{"compound": "ordered In₀.₅Ga₀.₅Se₀.₅Te₀.₅", "space_group": "R3m, No. 160", "system": "two-dimensional (2D) nanosheet, 1L", "method": "GGA-PBEsol", "conduction-band effective mass [mₑ]": 0.14}
{"compound": "ordered InP₀.₅As₀.₅", "space_group": "P4̄m2, No. 115", "method": "GGA-PBE", "incompressibility [GPa]": 53}
{"compound": "Suzuki-type Na₆MnCl₈", "system": "neutral Cl vacancy (V_{Cl}) (5-fold site), 30 atoms per supercell", "method": "GGA-PBE", "M_tot per cell [μ_B]": 9, "max. atomic spin moment m_s [μ_B]": 4.471}
{"compound": "ordered Cd₀.₅Hg₀.₅S₀.₅Se₀.₅", "space_group": "R3m, No. 160", "system": "(112̄0) face, film 4.2 angstroms in thickness", "method": "HSE03", "calculated VBM–CBM gap [eV]": 2.2}
{"compound": "phenacite-type Ge₃N₄", "method": "GGA-PBE", "calculated minimum direct energy gap [eV]": 1.747}
{"compound": "Ga2Al3Sb4As", "space_group": "Cm", "system": "neutral Al interstitial, 30-atom cell, from the pure elements", "method": "SCAN", "remark": "doubtful: it includes the strain energy of another functional's geometry", "formation energy E_f [eV]": 1.5}
{"compound": "Lu₃ScGa₂Al₂O₁₂", "space_group": "R3, No. 146", "method": "SevenNet-0 (machine-learned potential)", "arithmetic mean of the Voigt and Reuss shear moduli [GPa]": 76.28, "VRH-averaged elastic modulus E [GPa]": 196.5, "c11 [GPa]": 313.6, "c12 [GPa]": 152.8, "c13 [GPa]": 87.03, "c33 [GPa]": 185.2}
{"compound": "ordered In₀.₂₅Ga₀.₂₅Al₀.₅Sb", "space_group": "Cm, No. 8", "system": "(010) face, film 4.4 angstroms in thickness", "method": "LAK", "electron affinity [eV]": 3.6}
{"compound": "PbSnSe₂Te", "system": "two-dimensional (2D) nanosheet", "method": "GGA-PBE", "remark": "doubtful", "work function [eV]": 5.4}
{"compound": "cubic Laves phase Be₂Cu", "system": "Pd at the Cu position (Pd_{Cu}), 25% Pd substitution", "method": "r²SCAN", "density of states within about 0.4 eV of the Fermi energy [states/eV per atom]": 0.169}
{"compound": "ordered W₀.₅Mo₀.₅Se₁.₅Te₀.₅", "space_group": "P3m1, No. 156", "system": "neutral Te-on-W antisite (Te_{W}), 24 atoms per supercell", "method": "PBE+D3(BJ)", "remark": "doubtful", "M_tot per cell [μ_B]": 0.345, "max. atomic spin moment m_s [μ_B]": 0.115}
{"compound": "ordered W₀.₅Mo₀.₅Si₂", "space_group": "P4/mmm, No. 123", "system": "neutral Mo vacancy (V_{Mo}), 24 atoms per supercell", "method": "GGA-PBE", "average outward relaxation of the first-neighbor shell around the defect [Å]": -0.036, "maximum atomic displacement in the host lattice [Å]": 0.048}